According to r2SCAN, the (001) surface of RbIF (I4/mmm) (10.3 Å film) has a computed band gap of 0.00 eV.